crystal & symmetry & theory & remark & result \\
\hline
Cs$_{2}$CaCdI$_{6}$ & P$\bar{3}$m1 & r2SCAN+rVV10 & - & calculated smallest direct band-gap energy E$_{g}$,dir 2.68 eV; calculated energy gap including spin-orbit interaction 2.49 eV \\
Y6RhAl2 & P-62m & r2SCAN & metallic, and in good metals electrons carry most of the heat & Pugh's ductility index (B/G) 2.24; longitudinal elastic wave velocity (v$_{l}$) 4.40 km/s; transverse wave speed c$_{T}$ 2.33 km/s; mean sound velocity v$_{m}$ 2.60 km/s; Debye temperature 259 K; minimum lattice thermal conductivity κ$_{min}$ 0.56 W m-1 K-1 \\
HgV$_{4}$Cl$_{8}$ & C2/m & r2SCAN+U & - & convex hull distance ΔE$_{hull}$ 41 meV per atom; ρ 3.82 g cm⁻³; heat of formation with spin-orbit effects included -1.443 eV per atom \\
Ba$_{2}$PaZrO$_{6}$ & P4/mmm & r2SCAN & - & nearest-neighbour Zr–O distance 2.08 Å; nearest-neighbour Pa–O distance 2.17 Å; nearest-neighbour Ba–O distance 2.94 Å \\
CuGa4AlTe8 & P-42m & r2SCAN+rVV10 & - & nearest-neighbour Cu–Te distance 2.56 Å; nearest-neighbour Ga–Te distance 2.61 Å; nearest-neighbour Al–Te distance 2.63 Å \\
Sc$_{4}$ZrSb$_{5}$ & Immm & r2SCAN+rVV10 & - & bare intraband plasma frequency ħω_p 3.01 eV; smallest principal value of unscreened ħω_p 2.38 eV; lowest plasmon energy ħω_pl 15.91 eV; percentage of solar radiation absorbed by an opaque slab 55 %; light transmittance τ$_{v}$ of a 10 nm layer 28 %; width of the hyperbolic frequency range 0.00 eV \\
Ca$_{2}$Rh$_{5}$AgB$_{2}$ & P4/mbm & r2SCAN & - & ρλ along the worst axis 28.3 ×10⁻¹⁶ Ω m² \\
Y2Ni2IBr & P3m1 & r2SCAN+rVV10 & - & volume per atom 25 A^3/atom \\